Calculations on dicobalt hexacarbonyl tert-butylacetylene adsorbed on a full inhibitor layer of aniline (bound by aniline → C6H6N* + ½ H2; 5.4 per nm²), less one molecule per cell, on clean Cu(111) (surface cell area 1.48 nm²) with optB88-vdW//r²SCAN+rVV10 (remark: not checked against measurements) yield a molecular E_ads, negative for exothermic adsorption of -1.06 eV.
With optB88-vdW//r²SCAN+rVV10, we obtain for tricarbonyl(trimethylenemethane)ruthenium adsorbed on a full inhibitor layer of butanethiol (bound by BuSH → C4H9S* + ½ H2; 5.0 per nm²), less one molecule per cell, on 0.50 ML O/Mo(110) in the (2×1) phase (3-fold hollow sites) (surface cell area 1.82 nm²) (remark: not checked against measurements; the reference layer relaxed to a lower form) a molecular E_ads, negative for exothermic adsorption of -0.63 eV.
Calculations on HfCl4 adsorbed on a full inhibitor layer of acetylacetone (enol) (bound by Hacac + OH* → C5H7O2* + H2O; 2.8 per nm²), less one molecule per cell, on wurtzite-structure (B4) CoO(0001) with 5.7 bridging OH per nm², standing in for the native oxide of cobalt (surface cell area 1.40 nm²) with HSE06-D3(BJ)//r²SCAN+rVV10 (remark: not checked against measurements; includes a rearrangement of the surface) yield a molecular E_ads, negative for exothermic adsorption of -3.73 eV.
With optB88-vdW//r²SCAN+rVV10, we obtain for bis(diethylamino)silane adsorbed on a full inhibitor layer of aniline (bound by aniline → C6H6N* + ½ H2; 2.7 per nm²) on clean W(110) (surface cell area 1.48 nm²) (remark: not checked against measurements) a molecular E_ads, negative for exothermic adsorption of -1.03 eV.
With rev-vdW-DF2//r²SCAN+rVV10, we obtain for tricarbonyl(trimethylenemethane)ruthenium adsorbed on a full inhibitor layer of (dimethylamino)trimethylsilane (bound by SiMe3(NMe2) + H* → SiC3H9* + C2H7N; 3.1 per nm²), less one molecule per cell, on hydroxylated (-111) surface of monoclinic HfO2 with terminal and bridging OH coverages of 2.3 and 2.3 nm⁻², respectively (surface cell area 1.31 nm²) (remark: not checked against measurements; the reference layer relaxed to a lower form) a molecular E_ads, negative for exothermic adsorption of -0.31 eV.
Calculations on bis(ethylcyclopentadienyl)ruthenium adsorbed on a full inhibitor layer of phenylphosphonic acid (bound by PhPO3H2 → PC6H6O3* + ½ H2; 1.9 per nm²) on bare Ru(0001) (1.57 nm² cell) with rev-vdW-DF2//r²SCAN+rVV10 (remark: not checked against measurements) yield a molecular E_ads, negative for exothermic adsorption of -1.04 eV.
With ωB97M-V//r²SCAN+rVV10, we obtain for bis(cyclopentadienyl)ruthenium adsorbed on Cl-terminated α-cristobalite SiO2(101) (4.9 Cl/nm²) (surface cell area 1.63 nm²) (remark: not checked against measurements) a molecular E_ads, negative for exothermic adsorption of -0.58 eV.
With rev-vdW-DF2//r²SCAN+rVV10, we obtain for Si2Cl6 adsorbed on a full inhibitor layer of aniline (bound by aniline → C6H6N* + ½ H2; 4.5 per nm²) on bare TiN(100) (1.78 nm² cell) (remark: not checked against measurements; its electronic state is in doubt) a molecular E_ads, negative for exothermic adsorption of -0.36 eV.
Calculations on H2 adsorbed on a-Al2O3/O-Co(CO)2* with 7.2 OH nm⁻², formed via O-H* + CoCp(CO)2 → O-Co(CO)2* + CpH (surface cell area 1.11 nm²) with rev-vdW-DF2//r²SCAN+rVV10 (remark: not checked against measurements; one patch of a glass that a learned potential made; the slab has a lower form) yield a molecular E_ads, negative for exothermic adsorption of -0.08 eV.
Calculations on MoCl5 adsorbed on a full inhibitor layer of butylphosphonic acid (bound by BuPO3H2 → PC4H10O3* + ½ H2; 4.8 per nm²) on clean Pt(111) (surface cell area 1.67 nm²) with r²SCAN+rVV10 (remark: not checked against measurements) yield a molecular E_ads, negative for exothermic adsorption of -1.04 eV.
With rev-vdW-DF2//r²SCAN+rVV10, we obtain for tricarbonyl(trimethylenemethane)ruthenium adsorbed on a full inhibitor layer of (dimethylamino)trimethylsilane (bound by SiMe3(NMe2) + H* → SiC3H9* + C2H7N; 3.4 per nm²), less one molecule per cell, on silicon (100)-(2×1) surface in which every dimer carries one OH group and one hydrogen atom (OH always on the same side of the row) (surface cell area 1.18 nm²) (remark: not checked against measurements) a molecular E_ads, negative for exothermic adsorption of -0.70 eV.